First-principles data

Compound	Space group	System	Method	Remark	Result
TiCr2Te2S4	Cm	-	PBEsol+DMFT	-	largest long-lived d-shell local moment in the paramagnetic state 2.997 Bohr magnetons; maximum instantaneous local moment of a d shell 3.264 Bohr magnetons
RuCo5	P-3m1	Ir substituting for Co (site 4 of 5), 10% Ir	PBEsol+DMFT	-	largest long-lived d-shell local moment in the paramagnetic state 0.835 Bohr magnetons; maximum instantaneous local moment of a d shell 1.656 Bohr magnetons
MnGaGe	P4/nmm, No. 129	Cr_{Mn} center, substitution level 1/8	PBEsol+DMFT	-	largest long-lived d-shell local moment in the paramagnetic state 1.991 Bohr magnetons; maximum instantaneous local moment of a d shell 2.607 Bohr magnetons
TiPt5	Cmmm, No. 65	-	PBEsol+DMFT	-	largest long-lived d-shell local moment in the paramagnetic state 0.059 Bohr magnetons; maximum instantaneous local moment of a d shell 1.545 Bohr magnetons; quasiparticle mass renormalization 1.016
ScVCr2O6	R3, No. 146	-	PBEsol+DMFT	-	largest long-lived d-shell local moment in the paramagnetic state 2.890 Bohr magnetons; maximum instantaneous local moment of a d shell 3.035 Bohr magnetons
MoIr3	P63/mmc	Co substituting for Mo, 25% Co	PBEsol+DMFT	-	largest long-lived d-shell local moment in the paramagnetic state 0.993 Bohr magnetons; maximum instantaneous local moment of a d shell 1.752 Bohr magnetons
Sr3CaFe4O12	P4/mmm, No. 123	Zn_{Fe} center, substitution level 1/8	PBEsol+DMFT	-	largest long-lived d-shell local moment in the paramagnetic state 3.766 Bohr magnetons; maximum instantaneous local moment of a d shell 3.922 Bohr magnetons
MnAu5Al	P4/mmm, No. 123	-	PBEsol+DMFT	-	largest long-lived d-shell local moment in the paramagnetic state 3.964 Bohr magnetons; maximum instantaneous local moment of a d shell 4.029 Bohr magnetons
LaPtRhGe2	P4/nmm, No. 129	-	PBEsol+DMFT	-	largest long-lived d-shell local moment in the paramagnetic state 0.059 Bohr magnetons; maximum instantaneous local moment of a d shell 1.206 Bohr magnetons; quasiparticle mass renormalization 1.041
La2Pd2PAsO2	P4mm, No. 99	neutral V_{La} center (site 1 of 2), supercell of 32 atoms	PBEsol+DMFT	-	largest long-lived d-shell local moment in the paramagnetic state 0.021 Bohr magnetons; maximum instantaneous local moment of a d shell 0.822 Bohr magnetons
Ta2Fe3Sn	P63/mmc	-	PBEsol+DMFT	-	largest long-lived d-shell local moment in the paramagnetic state 1.250 Bohr magnetons; maximum instantaneous local moment of a d shell 2.100 Bohr magnetons
CrNbCN	P4/mmm, No. 123	-	PBEsol+DMFT	-	largest long-lived d-shell local moment in the paramagnetic state 2.379 Bohr magnetons; maximum instantaneous local moment of a d shell 2.822 Bohr magnetons
HfNbSe2Te2	Cm	-	PBEsol+DMFT	-	largest long-lived d-shell local moment in the paramagnetic state 0.271 Bohr magnetons; maximum instantaneous local moment of a d shell 1.753 Bohr magnetons; quasiparticle mass renormalization 1.143
AgCoTe2	R-3m	-	PBEsol+DMFT	-	largest long-lived d-shell local moment in the paramagnetic state 0.144 Bohr magnetons; maximum instantaneous local moment of a d shell 1.310 Bohr magnetons; quasiparticle mass renormalization 1.200
Co7Si	Fm-3m, No. 225	Al_{Si} center, substitution level 1/4	PBEsol+DMFT	-	largest long-lived d-shell local moment in the paramagnetic state 0.597 Bohr magnetons; maximum instantaneous local moment of a d shell 1.574 Bohr magnetons
Nb2CN	P3m1, No. 156	neutral V_{C} center (site 2 of 2), supercell of 32 atoms	PBEsol+DMFT	-	largest long-lived d-shell local moment in the paramagnetic state 0.104 Bohr magnetons; maximum instantaneous local moment of a d shell 1.666 Bohr magnetons
Fe6Ge2P	P-62m, No. 189	-	PBEsol+DMFT	-	largest long-lived d-shell local moment in the paramagnetic state 1.765 Bohr magnetons; maximum instantaneous local moment of a d shell 2.259 Bohr magnetons
CoV	-	(110) thin film, approximately 10 Å thick, with Ru on the outermost Co sites	PBEsol+DMFT	-	largest long-lived d-shell local moment in the paramagnetic state 0.759 Bohr magnetons; maximum instantaneous local moment of a d shell 1.970 Bohr magnetons; quasiparticle mass renormalization 1.925
β-Zn2V2O7	-	Co_{V} center, doped with 25% cobalt	PBEsol+DMFT	-	largest long-lived d-shell local moment in the paramagnetic state 0.081 Bohr magnetons; maximum instantaneous local moment of a d shell 1.396 Bohr magnetons
Ir2NiO6	P42/mnm, No. 136	(001) surface plane, 13.9 Å thick film	PBEsol+DMFT	-	largest long-lived d-shell local moment in the paramagnetic state 1.811 Bohr magnetons; maximum instantaneous local moment of a d shell 1.879 Bohr magnetons
K2BaCuN6O12	Fmmm, No. 69	-	PBEsol+DMFT	-	largest long-lived d-shell local moment in the paramagnetic state 0.341 Bohr magnetons; maximum instantaneous local moment of a d shell 0.633 Bohr magnetons
Ti4N	Pm-3m, No. 221	F_{N} center, doped with 25% fluorine	PBEsol+DMFT	-	largest long-lived d-shell local moment in the paramagnetic state 0.257 Bohr magnetons; maximum instantaneous local moment of a d shell 1.703 Bohr magnetons
Mg6MnGa2	P-62m, No. 189	(10-10) surface plane, 13.9 Å thick film	PBEsol+DMFT	not the ground state	largest long-lived d-shell local moment in the paramagnetic state 3.510 Bohr magnetons; maximum instantaneous local moment of a d shell 3.614 Bohr magnetons
Cr4NiGaS8	I-4m2	As substituting for S (next to 3 Cr and 1 Ni), 1 in 16	PBEsol+DMFT	-	largest long-lived d-shell local moment in the paramagnetic state 3.022 Bohr magnetons; maximum instantaneous local moment of a d shell 3.265 Bohr magnetons
Heusler Co2MnGa	-	Sn_{Mn} center, substitution level 1/8	PBEsol+DMFT	-	largest long-lived d-shell local moment in the paramagnetic state 3.377 Bohr magnetons; maximum instantaneous local moment of a d shell 3.571 Bohr magnetons
Mo3Co	Pm-3n, No. 223	Mn_{Co} center, substitution level 1/8	PBEsol+DMFT	-	largest long-lived d-shell local moment in the paramagnetic state 1.592 Bohr magnetons; maximum instantaneous local moment of a d shell 2.518 Bohr magnetons
Mn2CoAl2B2	Cmmm, No. 65	(100) surface plane, 5.7 Å thick film	PBEsol+DMFT	-	largest long-lived d-shell local moment in the paramagnetic state 2.666 Bohr magnetons; maximum instantaneous local moment of a d shell 3.050 Bohr magnetons
Nb3S4	P63/m	Fe substituting for Nb, 8.33% Fe	PBEsol+DMFT	-	largest long-lived d-shell local moment in the paramagnetic state 2.587 Bohr magnetons; maximum instantaneous local moment of a d shell 2.808 Bohr magnetons
V5Se4	I4/m, No. 87	Li_{V} center (12-fold site), substitution level 1/15	PBEsol+DMFT	-	largest long-lived d-shell local moment in the paramagnetic state 0.536 Bohr magnetons; maximum instantaneous local moment of a d shell 1.980 Bohr magnetons
MgMoN2	P63/mmc	Mn substituting for Mg, 25% Mn	PBEsol+DMFT	-	largest long-lived d-shell local moment in the paramagnetic state 4.655 Bohr magnetons; maximum instantaneous local moment of a d shell 4.692 Bohr magnetons
Ti4CoAg	P4/mmm, No. 123	-	PBEsol+DMFT	-	largest long-lived d-shell local moment in the paramagnetic state 0.337 Bohr magnetons; maximum instantaneous local moment of a d shell 1.685 Bohr magnetons; quasiparticle mass renormalization 1.357
La2FePd3As4	C222, No. 21	-	PBEsol+DMFT	not the ground state	largest long-lived d-shell local moment in the paramagnetic state 2.078 Bohr magnetons; maximum instantaneous local moment of a d shell 2.425 Bohr magnetons